Calculated properties

| Crystal | System | Method | Remark | Result |
|---|---|---|---|---|
| aqueous reaction Si(OH)$_3$-OH + HF$_2$⁻ (Si–O bond scission) | associative pathway, 3 additional explicit waters, etchant concentration 1 mol/L | LC-ωPBE-D3(BJ)/SMD//B3LYP-D4 | this method missed its lab check | Gibbs energy of the product complex relative to the separated reactants (25 °C) 5.4 kJ/mol |
| the reaction CH3C(O)NCH2* + O* → CH3C(O)NCH* + OH* on Ru(10-15) | - | rev-vdW-DF2 | not checked against measurements | reaction energy (each species adsorbed separately) 0.38 eV |